DFT results

Formula & Symmetry & Case & Method & Remark & Result \\
\hline
β-Si$_{3}$N$_{4}$ (10-10) surface without adsorbates & - & F atom (bonded to Si of the surface) of reacted HF (split into F (on Si) and H (on N)), coverage 0.76 per nm² & r²SCAN on r²SCAN+rVV10 geometries & other products may be lower & Bader charge of F (ground state) -0.85 e; Bader charge of F (with the core hole, counting its charge) -0.02 e; adsorbate's gain of Bader electrons with the core hole (which overstates the charge transfer) 0.17 \\
bare TiN(100) surface & - & F atom (in C2F3O2; bonded to C; one of 3 alike) of reacted CF3COOH (split into C2F3O2 (on Ti) and H (on N)), coverage 0.86 per nm² & r²SCAN on r²SCAN+rVV10 geometries & other products may be lower & Bader charge of F (ground state) -0.67 e \\
bare RuAl(110) surface & - & F atom (bonded to Mo, and to Al of the surface; F-Mo 2.26 Å, F-surface Al 1.81 Å; one of 2 alike) of intact adsorbed MoF6, coverage 1.00 per nm² & r²SCAN on r²SCAN+rVV10 geometries & partly dissociated, with a bond stretched by over 18%; at best metastable, as a reacted form is lower & Bader charge of F (ground state) -0.82 e; Bader charge of F (with the core hole, counting its charge) -0.10 e; adsorbate's gain of Bader electrons with the core hole (which overstates the charge transfer) 0.48 \\
Ge & - & pair made of a substitutional Si atom and interstitial F, at the measured lattice, charge -1, atom: F with 1 Si at 1.79 Å, part of the defect & DFT (r2SCAN) & - & Bader charge of F (ground state) -0.93 e \\
Ir(111)-(2×2)-O (θ = 1/4, fcc sites) & - & F atom (in C2F3O2; bonded to C; one of 3 alike) of reacted CF3COOH (split into C2F3O2 (on Ir) and H (on O)), coverage 0.98 per nm² & r²SCAN on r²SCAN+rVV10 geometries & other products may be lower & Bader charge of F (ground state) -0.65 e; Bader charge of F (with the core hole, counting its charge) 0.06 e; adsorbate's gain of Bader electrons with the core hole (which overstates the charge transfer) 0.48 \\
clean Mo(110) & - & F atom (in C4F4; bonded to C; one of 2 alike) of reacted hexafluorobutadiene (split into C4F4 (on Mo) and 2 × F (on Mo)), coverage 0.89 per nm² & r²SCAN on r²SCAN+rVV10 geometries & other products may be lower & Bader charge of F (ground state) -0.66 e; Bader charge of F (with the core hole, counting its charge) 0.03 e; adsorbate's gain of Bader electrons with the core hole (which overstates the charge transfer) 0.69; range of the initial-state F 1s shifts over the like atoms (highest less lowest) 0.27 eV \\
bare (001) surface of C54-TiSi$_{2}$ & - & F atom (bonded to Ti of the surface; one of 2 alike) of reacted MoF6 (split into F4Mo (on Si and Ti) and 2 × F (on Ti)), coverage 0.64 per nm² & r²SCAN on r²SCAN+rVV10 geometries & the thin slab distorts; the surface is metastable, as it has a lower form; other products may be lower & Bader charge of F (ground state) -0.66 e; Bader charge of F (with the core hole, counting its charge) 0.00 e; adsorbate's gain of Bader electrons with the core hole (which overstates the charge transfer) 0.42 \\
a-HfO$_{2}$ between two TiN(001) contacts (5.2 extra O/nm²) & - & added F atom (bonded to 1 Ti at 1.92 Å and 1 Hf at 2.61 Å with an angle of 129°; 1.9 Å into the amorphous HfO2 from the electrode's outer plane) at F on O's site (1.9 Å into the amorphous HfO2 from the electrode's outer plane) in a stack & DFT (r2SCAN) & one small model of the interface; the stack has a lower, rebuilt form & Bader charge of F (ground state) -0.75 e; gain of electrons on the atom with a core hole (in the bands within about 1 eV of the Fermi level) 0.00 \\
clean Ru(0001) & - & F atom (in F5W; bonded to W, and to Ru of the surface; F-W 1.97 Å, F-surface Ru 2.21 Å; one of 2 alike) of the adsorbed product of the step WF6 → WF5* + F*, coverage 0.99 per nm² & r²SCAN on r²SCAN+rVV10 geometries & the product may have lower forms & Bader charge of F (ground state) -0.65 e; Bader charge of F (with the core hole, counting its charge) -0.02 e; adsorbate's gain of Bader electrons with the core hole (which overstates the charge transfer) 0.65 \\
excess fluorine atom in a-Ta$_{36}$Si$_{14}$N$_{50}$ & - & in one cell, at the highest saddle of the easiest endless path, with nearby atoms Ta 2.05, Si 2.09, Ta 2.09, N 2.27, N 2.31, Ta 2.55 Å away & DFT (r2SCAN) & a learned potential made the glass & Bader charge of F -0.85 e; rough partial volume of F 7.5 Å³; largest displacement of a host atom (one of Ta) 0.24 Å \\
4H-SiC & - & pair made of C-site F and a vacant C site, 4H polytype, charge +3, on the C site with 4 Si at 1.89 Å and the C site with 4 Si at 1.88 to 1.90 Å, atom: F with 3 Si at 1.83 to 2.28 Å, part of the defect & DFT (r2SCAN) & the vacancy's electrons may be shared out unevenly & Bader charge of F (ground state) -0.93 e \\
bare amorphous InGaZnO4 & - & F atom (bonded to Xe, and to Ga of the surface) of intact adsorbed XeF2, coverage 0.86 per nm² & r²SCAN on r²SCAN+rVV10 geometries & one small patch, and a learned potential made the glass; at best metastable, as a reacted form is lower; less sure, as electrons probably drifted into a level that the hole pulls down & Bader charge of F (with the core hole, counting its charge) -0.02 e; adsorbate's gain of Bader electrons with the core hole (which overstates the charge transfer) 0.48 \\
CH$_{3}$-terminated α-cristobalite SiO$_{2}$(101) (4.9 Si-CH$_{3}$/nm²) & - & F atom (bonded to C of the surface) of reacted F2 (split into CH3F (with CH3 from the slab, with no bond to the surface) and F (on Si)), coverage 0.61 per nm² & r²SCAN on r²SCAN+rVV10 geometries & other products may be lower & Bader charge of F (ground state) -0.68 e; Bader charge of F (with the core hole, counting its charge) 0.07 e; adsorbate's gain of Bader electrons with the core hole (which overstates the charge transfer) 0.26 \\
Si(100)-(2×1), with one H on each dimer atom & - & F atom (bonded to Si of the surface; one of 2 alike) of reacted SF4 (split into F2S (on Si) and 2 × F (on Si)), coverage 0.85 per nm² & r²SCAN on r²SCAN+rVV10 geometries & other products may be lower & Bader charge of F (ground state) -0.85 e; Bader charge of F (with the core hole, counting its charge) -0.04 e; adsorbate's gain of Bader electrons with the core hole (which overstates the charge transfer) 0.19; range of the initial-state F 1s shifts over the like atoms (highest less lowest) 0.33 eV \\
clean Co(0001) & - & F atom (bonded to Mo; F-Mo 1.86 Å) of intact adsorbed MoF6, coverage 1.19 per nm² & r²SCAN on r²SCAN+rVV10 geometries & at best metastable, as a reacted form is lower; a charge-transfer final state, so the main line may lie higher & Bader charge of F (with the core hole, counting its charge) 0.03 e; adsorbate's gain of Bader electrons with the core hole (which overstates the charge transfer) 0.85 \\
bare monoclinic ZrO2(-111) & - & F atom (in C4F4; bonded to C, and to Zr of the surface) of reacted hexafluorobutadiene (split into C4F4 (on O and Zr) and 2 × F (on Zr)), coverage 0.75 per nm² & r²SCAN on r²SCAN+rVV10 geometries & other products may be lower & Bader charge of F (ground state) -0.64 e; Bader charge of F (with the core hole, counting its charge) 0.04 e; adsorbate's gain of Bader electrons with the core hole (which overstates the charge transfer) 0.27 \\
alpha-Al$_{2}$O$_{3}$ & - & pair made of O-site F and Al-site Ga, charge +1, atom: F with 3 Al at 1.92 to 2.18 Å and 1 Ga at 2.27 Å, part of the defect & DFT (r2SCAN) & - & Bader charge of F (ground state) -0.92 e \\
amorphous HfO2 with 6.7 OH per nm² & - & F atom (bonded to Hf of the surface; accepting an H bond from O) of reacted HF (split into F (on Hf) and H (on O)), coverage 0.84 per nm² & r²SCAN on r²SCAN+rVV10 geometries & one small patch, and a learned potential made the glass; other products may be lower & Bader charge of F (ground state) -0.76 e; Bader charge of F (with the core hole, counting its charge) 0.00 e; adsorbate's gain of Bader electrons with the core hole (which overstates the charge transfer) 0.23 \\
gaseous fluorine (F2) & - & F atom (bonded to F; one of 2 alike), isolated molecule & r²SCAN on r²SCAN+rVV10 geometries & - & Bader charge of F (ground state) 0.00 e; Bader charge of F (with the core hole, counting its charge) 0.49 e \\
CaF2 & Fm-3m & vacancy of Ca next to interstitial F, charge -1 & DFT (r2SCAN) & - & Bader charge of F (one atom 0.0 Å from the defect's centre) 0.07 e; Bader charge of F (one atom 1.4 Å from the defect's centre) -0.13 e; Bader charge of F (mean over 3 atoms 2.6 Å from the defect's centre) -0.82 e; Bader charge of F (mean over 3 atoms 2.7 Å from the defect's centre) -0.82 e; Bader charge of F (one atom 2.9 Å from the defect's centre) -0.82 e; Bader charge of Ca (one atom 3.6 Å from the defect's centre) 1.68 e \\
sinoite (Si$_{2}$N$_{2}$O) & - & pair made of O-site F and Si-site P, charge -2, atom: F with 1 Si at 1.59 Å, part of the defect & DFT (r2SCAN) & - & Bader charge of F (ground state) -0.85 e \\
bare, unpassivated NiSi(010) (space group No. 62, Pnma setting, b shortest) & - & F atom (in CF2; bonded to C; one of 2 alike) of reacted CF3 (split into CF2 (on Si) and F (on Si)), coverage 0.89 per nm² & r²SCAN on r²SCAN+rVV10 geometries & the thin slab distorts; the surface is metastable, as it has a lower form; other products may be lower & Bader charge of F (ground state) -0.68 e; Bader charge of F (with the core hole, counting its charge) 0.02 e; adsorbate's gain of Bader electrons with the core hole (which overstates the charge transfer) 0.55 \\
clean Cu(111) & - & F atom (bonded to C) of intact adsorbed CF, coverage 1.14 per nm² & r²SCAN on r²SCAN+rVV10 geometries & - & Bader charge of F (ground state) -0.65 e; Bader charge of F (with the core hole, counting its charge) 0.00 e; adsorbate's gain of Bader electrons with the core hole (which overstates the charge transfer) 0.86 \\
TiSi & Pnma & interstitial F, most stable site, F next to 4 Ti and 4 Si & DFT (r2SCAN) & - & Bader charge of F -0.89 e; Bader volume of F 8.3 Å³ \\